Within HSE06 hybrid DFT, RbZn4As3 (space group P4/mmm) is found to have a B (HSE06) of 35 GPa, a modulus of rigidity from HSE06 of 20 GPa and a Young's modulus calculated with HSE06 of 50 GPa.
Within HSE06 hybrid DFT, CaZrN2 (space group R-3m) is found to have a B (HSE06) of 178 GPa, a modulus of rigidity from HSE06 of 135 GPa and a Young's modulus calculated with HSE06 of 324 GPa.